HfS2 (P-3m1) with N on 5.56% of the S sites (1.7×10²¹ cm⁻³), bulk layered crystal, periodic array of neutral dopants, at the undoped r2SCAN+rVV10 lattice, no spin-orbit coupling by HSE06 on r2SCAN+rVV10 geometries (remark: not checked against measurements) → depth of the Fermi level below the VBM (pristine host, same hole density, compensating jellium) 0.302 eV
unpassivated, adsorbate-free Ge(001) surface, 2×1, reaction Si2H6(g) → Si2H5* + H* (dissociative adsorption; Si2H5 goes to the P atom and H to the Ge atom) at the two atoms of one dimer (bare Ge and bare P), 2.56 nm² supercell by RPBE//r2SCAN+rVV10 (remark: not checked against measurements) → adsorption energy before reaction (negative if bound) 0.11 eV, overall reaction energy, from the separated reactants to the product -0.61 eV
protolytic elimination of HF from MoF6 + CH3SH to form Mo(CH3S)F5 in the gas phase by ωB97X-D3(BJ) → ΔS‡(298 K, 1 bar) relative to separated reactants on the singlet surface -165.6 J/(mol K), ZPVE term in the enthalpy barrier for the singlet channel with respect to infinitely separated reactants 0.7 kJ/mol
amorphous Ga-Zn-O with Ga:Zn = 1:5, O atom (bonded to 4 Zn; 3.14 Å from the defect) at an O vacancy (charge 0; the missing O was bonded to 1 Ga and 3 Zn; nearest metals Ga at 1.5 Å, Zn at 1.6 Å, Zn at 2.7 Å, Zn at 2.8 Å and Zn at 3.1 Å) by r²SCAN (remark: not checked against measurements; a learned potential made the glass; with the core hole its sign may differ) → initial-state ΔBE(O 1s) vs. the O mean in the defect-free film 0.50 eV, initial-state O 1s core-level shift (CLS) from the same atom's binding energy in the pristine structure -0.04 eV
cubic GaP, Pt substituting for Ga (Pt_Ga) by HSE06 → highest stable charge state 1 e
reaction NiCp(NO)* → Ni(NO)* + (Cp)* on Ni/Si-terminated NiSi(111) precovered with 5.2 Cl per nm², supercell area of 1.16 nm² by r2SCAN+rVV10//rev-vdW-DF2 (remark: the same calculation in rev-vdW-DF2 missed its lab check on clean surfaces' barriers; the saddle has no imaginary mode on a rigid slab; the surface itself rearranges; the layer rearranges into a higher form than its reference, and a lower one may exist; the search may have missed a lower arrangement of the layer; a lower path may have been missed; DFT didn't follow the whole path) → apparent activation barrier, referenced to the gas-phase reactant -0.07 eV
4H-SiC, Ir substituting for Si (Ir_Si), 4H polytype, charge 0, spin 1/2, on the hexagonal site of Si, about Cs symmetry, nucleus: Si with 4 C at 1.88 to 1.89 Å, 3.11 Å from the atom with the most spin by r2SCAN on HSE06 geometries → Voronoi spin population of the atom 0.025 electrons
clean (-111)-oriented slab of monoclinic ZrO2, reaction Zr(CF3COO)3* + CF3COOH(g) → Zr(CF3COO)4* + H* (on O) at a top Zr atom (originally bonded to 6 O), 1.33 nm² supercell by ωB97M-V//r2SCAN+rVV10 (remark: not checked against measurements; a state may be metastable) → reaction energy ΔE for taking up the ligand -1.32 eV
wurtzite AlN, Hf substituting for Al neighboring Li substituting for Al (Hf_Al–Li_Al), charge -1, atom: Li with 4 N at 1.98 to 2.08 Å, part of the defect by r²SCAN → QTAIM atomic charge of Li in the ground state 0.83 e
ZrSiO4 [I41/amd], Bi on Si's site, with the pure elements as reservoirs by r2SCAN with HSE06 band edges (remark: not converged with the cell's size; not checked against measurements) → midgap formation energy 9.53 eV, energetically most favorable charge state, Fermi level halfway between VBM and CBM -1 e
reaction RhO(MeCp)* → Rh(MeCp)* + O* on Rh(100) by optB88-vdW//rev-vdW-DF2 (remark: the same calculation in rev-vdW-DF2 missed its lab check; a bond is so stretched that an adsorbate may be little more than its pieces) → activation energy (E_a) relative to the adsorbed reactant state 0.33 eV
organosilicate glass (SiCOH) with one methyl group to three Si (modelled as Si30C10O55H30), reaction Si-O + CH3OH → Si-OCH3 + H-O of one molecule with one Si-O bond, at one 1.63 Å bond picked for a low product, with the attacked Si bonded to 3 O and 1 C, and the leaving O to 2 Si at an angle of 151° to the bond by rev-vdW-DF2 on r2SCAN+rVV10 geometries (remark: not checked against measurements; the glass is a bond-switching model) → energy of the unreacted molecule adjacent to the bond vs. the isolated molecule and guest-free glass -0.09 eV
F on O's site in amorphous Ga-Zn oxide (Ga:Zn = 1:1), at an O site originally bonded to Ga at 1.92 Å, Ga at 1.96 Å, Zn at 2.00 Å, Zn at 2.21 Å by HISS (remark: a learned potential made the glass; not checked against measurements; one site in one model) → Fermi level, counted upwards from the conduction band minimum, at which the ion takes two electrons and parts into a neutral O vacancy and a distant ion (charge +1) -0.05 eV
the reaction Ir(acac)(CO)2* → Ir(CO)2* + acac* on Ir(211) precovered with 4.4 Al per nm², 1.82 nm² cell, acac: acetylacetonate by r2SCAN+rVV10//rev-vdW-DF2 (remark: the same calculation in rev-vdW-DF2 missed its lab check on clean surfaces' barriers; an adsorbed state may be short-lived; no saddle, as the path falls straight to the products) → top of the proposed energy profile, referenced to the adsorbed reactant 0.09 eV
aqueous cleavage of the Si-N bond of Si(OSi(OH)3)(OH)2-NHSiH3 (a cluster model of nitride with silica on it) by H2PO4⁻, 1 M etchant, 3 more waters treated explicitly, associative channel by ωB97M-V/C-PCM//B3LYP-D4 (remark: this method missed its lab check; ωB97M-V's Si-N barriers are far below those from measured etch rates) → Δ‡G at 25 °C (greatest increase from the reactants or any preceding local minimum) 56.2 kJ/mol, log10 of the reaction rate per bond in 1/s from the Eyring equation at 25 °C with 1 M etchant 3.0
CH3/Al3Ti(110) (Al-terminated, Al precoverage 17.1 nm⁻²), supercell area of 1.4 nm² by RPBE//rev-vdW-DF2 (remark: the same calculation in rev-vdW-DF2 missed its lab check on clean surfaces) → binding energy to the surface (negative if bound) -1.66 eV, ΔΔE_ads vs. clean surface (positive = weaker binding) -0.05 eV
oxidative attack of H2O2 on the Si–Si bond of Si(SiH3)(OH)2–SiH3 (a cluster representing silicon) in water, 1 M etchant, +4 explicit H2O, multi-step oxidation by r2SCAN-D4/SMD//B3LYP-D4 (remark: this method missed its lab check) → Gibbs free energy of the reactant complex relative to the separated reactants at 25 °C 10.5 kJ/mol, Gibbs free energy of the intermediate (adduct) relative to the separated reactants at 25 °C 58.9 kJ/mol, Gibbs free energy of TS2 (Si–O formation, Si–Si and O–O cleavage, H transfer) relative to the separated reactants at 25 °C 43.0 kJ/mol, product-complex free energy at 25 °C, referenced to the free reactants -528.2 kJ/mol
a shorted capacitor of wurtzite Al0.67Sc0.33N (0001) on Mo(110) and under Ru(0001), 8 cation planes thick, ordered alloy with zigzag chains of the rarer cation, bcc Mo and hcp Ru strained to fit the film, abrupt single-domain model, polarized away from the top interface, planes counted from the interface that the polarization points away from by r2SCAN+rVV10 (remark: not checked against measurements) → out-of-plane polar off-centering of cations relative to anions in cation plane 1 0.48 Å, out-of-plane polar off-centering of cations relative to anions in cation plane 2 0.49 Å, out-of-plane polar off-centering of cations relative to anions in cation plane 3 0.50 Å, out-of-plane polar off-centering of cations relative to anions in cation plane 4 0.50 Å, out-of-plane polar off-centering of cations relative to anions in cation plane 5 0.50 Å, out-of-plane polar off-centering of cations relative to anions in cation plane 6 0.50 Å
F on O's site in amorphous In-Ga-Zn oxide (In:Ga:Zn = 2:1:1), at an O site originally bonded to Zn at 1.99 Å, Zn at 2.02 Å, In at 2.15 Å, In at 2.17 Å by r²SCAN (remark: a learned potential made the glass; not checked against measurements; one site in one model) → Fermi level, counted upwards from the conduction band minimum, at which the ion takes two electrons and parts into a neutral O vacancy and a distant ion (charge +1) 0.90 eV
interstitial O near the a-Al2O3/a-In3GaZn2O8 interface, located 2.2 Å from interface 1 within a-Al2O3, at q = +2 bonded to 1 Al + 1 In + 1 O, at q = -2 bonded to 2 Al + 1 In by r²SCAN (remark: one site in one model; the defect moves or rebonds away from this site; not converged with the cell's size; its depth differs with its charge; the same calculation in HSE06 missed its lab check) → U_eff (q = -1) 0.41 eV
cubic InP [F-43m, No. 216], (111) facet, slab thickness 20.5 Å, surface cell 1×1, ions relaxed, plane spacing d = 2.56 Å at the cut, as-cut terminations In and P by r²SCAN (remark: may depend on the slab's thickness) → workfunction (on the side cut with In outermost) 3.98 eV, workfunction (on the side cut with P outermost) 5.37 eV
second transition state for cleavage of the Ge–Si bond in the SiGe cluster model GeH(SiH3)(OH)-SiH3 by NH2O⁻ in water, 3 further explicit waters, etchant at 1 mol/L, direct path with no adduct; at this point: H transfer by B3LYP-D4/C-PCM → Ge–Si(leaving group) distance 4.139 Å, magnitude of the imaginary wavenumber 1119 cm⁻¹
nitrogen vacancy near the Si3N4/Si(111) interface, depth 4.5 Å in a-Si3N4 from interface 1, site with 3 Si bonds, Fermi level at the Si valence-band maximum, referenced to N2 molecules by HSE06 (remark: one site in one model; not checked against measurements) → E_form(q = +1) 4.24 eV, E_form(q = 0) 4.72 eV, E_form(q = -1) 4.30 eV
gas-phase dissociation NbF5(SMe2) → NbF5 + Me2S by r2SCAN-D4//ωB97X-D3(BJ) (remark: not checked against measurements) → ΔE_diss(0 K) 0.90 eV
the gas-phase abstraction Ru(CH2CHCHCH2)(PhEt) + F → Ru(cyclo[C(CHCH3)CHCHCHCHCH])(CH2CHCHCH2) + HF, PhEt: ethylbenzene by ωB97M-V//ωB97X-D3(BJ) → Eckart tunneling correction factor for the highest transition state at 100 °C 1, Eckart tunneling correction factor for the highest transition state at 200 °C 1, Eckart tunneling correction factor for the highest transition state at 300 °C 1, Eckart tunneling correction factor for the highest transition state at 400 °C 1
amorphous In2O3, O atom (bonded to 4 In at 2.12 to 2.38 Å), defect-free, quenched sample 5 by HSE06 on r2SCAN geometries (remark: such values missed their lab check; a learned potential made the glass) → C_Q (e²qQ/h) of ¹⁷O -2.06 MHz
beta-Ga2O3 [C2/m, No. 12], Si substituting for O (Si_O), 3-coordinated O site next to two Ga_tet, uncharged, Si off-site in the optimized geometry, orientational average by HSE06 (partly with r2SCAN force constants) + T-matrix and Boltzmann transport (remark: the same calculation in r2SCAN missed its lab check) → n_defect for a 10% reduction in κ_L at room temperature 3.8e+19 cm^-3, n_defect for a 50% reduction in κ_L at room temperature 7.1e+20 cm^-3
reaction Ru(CH2CHCHCH2)(PhEt)* → Ru(PhEt)* + CH2CHCHCH2* on Ru(0001) precovered with 3.8 NH per nm², 1.59 nm² cell, PhEt: ethylbenzene by harmonic transition-state theory on RPBE//rev-vdW-DF2 (remark: the barrier may be far too high, as the path may not begin at the reactant's lowest pose; DFT didn't follow the whole path; may be too fast, as any rise to the separated fragments isn't counted) → log10 γ (reaction probability per gas-phase collision with the surface, no blocking by the layer, 300 °C) -18.4
amorphous In-Ga-Zn oxide (In:Ga:Zn = 1:4:1), Ga atom (bonded to 5 O at 1.88 to 2.11 Å), defect-free, quenched sample 7 by r²SCAN (remark: such values missed their lab check; a learned potential made the glass) → NQCC C_Q for Ga-71 -7.7 MHz, asymmetry η_Q of the quadrupole coupling tensor 0.58
pristine Cu(110), band of the symmetric Cu-Cl stretch of Cl bonded to two Cu (one mode per cell) at the reacting site after the step MoO2Cl2 → MoO2Cl* + Cl*, 1.1 nm² surface cell by rev-vdW-DF2 (remark: such values missed their lab check in r2SCAN+rVV10; the product may have lower forms) → harmonic frequency 308 cm⁻¹
rock-salt PbSe [Fm-3m], interstitial Cr by r2SCAN+rVV10 with HSE06 band edges (remark: a lower state may be missing; a charge may not be stable; such peaks were too low in GaN; this method missed its lab check on levels) → peak emission energy E_em for electron capture at charge +2 (if radiative) 0.32 eV
bare W(110) surface, surface W atom (bonded to 10 W, and to 2 C and Co of the adsorbate; 0.1 Å below the adsorbate-free surface's top heavy atom) beside intact adsorbed CoCp(CO)2, at a coverage of 0.88/nm² by RPBE ΔSCF on r2SCAN+rVV10 geometries (remark: its lab check passed, but had no case like this; at best metastable, as a reacted form is lower) → W 4f7/2 BE (vs. E_F, one-point calibration to experiment) 30.95 eV, tungsten 4f7/2 core-electron binding energy shift (ΔCEBE) from the same level in the substrate -0.45 eV